[RPBE//rev-vdW-DF2] CH₃OH* dissociating to CH₃O* + H* on Rh(111) at 2.5 Me-amd/nm², 1.57 nm² cell, Me-amd: N,N'-dimethylacetamidinate (remark: not checked against measurements): reaction energy relative to isolated adsorbed species, without coadsorbate interactions = 0.42 eV
[rev-vdW-DF2] surface reaction CH₂* → CH* + H* over θ-CuAl₂(101) (Al/Cu termination) (remark: not checked against measurements): reaction energy relative to isolated adsorbed species, without coadsorbate interactions = 0.31 eV
[rev-vdW-DF2] dissociation of adsorbed CH₃CH₂OH into CH₃CH₂O* and H* on Ru(0001) bearing 1.3 1,5-cyclooctadiene per nm², 1.59 nm² cell, cod: 1,5-cyclooctadiene (remark: not checked against measurements): reaction energy relative to isolated adsorbed species, without coadsorbate interactions = -0.71 eV
[r2SCAN+rVV10//rev-vdW-DF2] reaction Al(N(CH3)2)(C2H5)* → Al(N(CH3)2)* + C2H5* on Al-terminated D023-ZrAl3(110) (remark: this method puts whole depositions too far uphill): reaction energy relative to isolated adsorbed species, without coadsorbate interactions = 0.65 eV
[r2SCAN+rVV10//rev-vdW-DF2] bond-breaking step that turns adsorbed SiFI₂ into adsorbed SiI₂ plus fluorine adatom on Co/Si-terminated CoSi₂(110) (remark: not checked against measurements; an adsorbate has partly split): reaction energy relative to isolated adsorbed species, without coadsorbate interactions = 0.36 eV
[rev-vdW-DF2//r2SCAN+rVV10] clean Ge(001)-(2×1), reaction S (adatom) + Ge (top layer) → S (top layer) + Ge (adatom) (an adatom's exchange into the top layer), surface cell area 2.56 nm² (remark: not checked against measurements): E_rxn = 0.24 eV, ΔEr (product at best site found) = -0.24 eV
[r2SCAN+rVV10] OH/H-terminated AlN(10-10) (one OH per surface Al, one H per surface N), etch step *NH + HI(g) → I (held as an anion, near the surface but with no covalent bond to it) + *NH-H (HI splitting its H-I bond), 0.93 nm² supercell (remark: not checked against measurements; other bonds change too; the surface is metastable, as it has a lower form): energy change on forming the product from the separated reactants = -0.93 eV
[rev-vdW-DF2//r2SCAN+rVV10] otherwise uncovered (10-10) surface of GaN, reaction GaCl2* → GaCl* + Cl* (decomposition of an adsorbed fragment; the group's Cl moves to a surface N atom that is two bonds from its site, and its Ga atom bonds to a surface Ga atom that is three or more bonds from its site) at two bonded surface atoms (Ga-H and N-GaCl2), surface cell area 1.32 nm² (remark: not checked against measurements; the surface rearranged as it relaxed): E_rxn = 2.12 eV, ΔEr (product at best site found) = -0.24 eV